First-principles data

1. trigonal Cs₂TaBr₆(0001) surface [P-3m1], 18.8-Å-thick slab: MS0 work function Φ 3.38 eV
2. rhombohedral CaPd₄Ga₂Al [R-3m]: HSE06 (remark: doubtful) electronic DOS in a window of about ±0.4 eV centered on the Fermi energy 0.271 states/eV per atom
3. trigonal RbAg₃CdC₆N₆ [P312]: DD-RSH-CAM calculated widest DOS gap near the Fermi level EF 5.775 eV, calculated HOMO-LUMO gap 5.775 eV
4. Mg3Zn8Ga [Cm], neutral Mg vacancy (next to 4 Mg and 12 Zn), 36-atom cell, from the pure elements: PET-OMAD-S (machine-learned potential) ΔEf 1.02 eV
5. rhombohedral CuGePS [R3m]: PBEsol second-order elastic constant C33 178.1 GPa, second-order elastic constant C44 39.90 GPa, Poisson's ratio νH in the Hill approximation 0.299, polycrystalline longitudinal elastic wave velocity vl 5.647 km s⁻¹, transverse elastic wave velocity in the polycrystal 3.022 km s⁻¹, Debye temperature from elastic constants 380.4 K
6. orthorhombic Na₃BrI₂ [Immm]: PBEsol average volume per atom 30.6 Å3/atom
7. trigonal MgLaPd₂Ge₂ [P-3m1]: SevenNet-l3i5 (machine-learned potential) Voigt–Reuss–Hill shear modulus 23.51 GPa, VRH-averaged elastic modulus E 64.82 GPa, second-order elastic constant C11 147.0 GPa, second-order elastic constant C12 79.24 GPa, second-order elastic constant C13 60.53 GPa, second-order elastic constant C33 117.8 GPa
8. monoclinic Au₃InGaSn [P2₁/m], neutral Sn antisite on the Ga site, 24-atom host supercell, chemical potentials taken from the elemental phases: PET-OMAD-S (machine-learned potential) ΔEf 0.24 eV
9. orthorhombic YSc₄AlN₆ [Pmmm], Sn substituting for Sc (site 2 of 2), on 1 of 8 sublattice sites: HSE06 calculated widest DOS gap near the Fermi level EF 1.317 eV, calculated HOMO-LUMO gap 0.000 eV
10. trigonal SbTeCl [P3m1], freestanding sheet, number of layers: 3: HISS+SOC calculated E_gap 0.00 eV
11. ScTeI, P substituting for Te in a sheet, on 1 of 12 sublattice sites: r²SCAN a-axis length 4.046 Å, unit-cell parameter b 5.797 Å, height difference Δz between the highest and lowest atoms 6.526 Å, average distance from the dopant site to its 4 nearest neighbors 2.598 Å, ΔA_atom/A_atom -2.239 %
12. tetragonal YMnFeSi₂ [I-4m2]: PET-OMat-S (machine-learned potential) Voigt–Reuss–Hill shear modulus 66.74 GPa, VRH-averaged elastic modulus E 170.1 GPa, second-order elastic constant C11 197.1 GPa, second-order elastic constant C12 87.67 GPa, second-order elastic constant C13 93.75 GPa, second-order elastic constant C33 186.6 GPa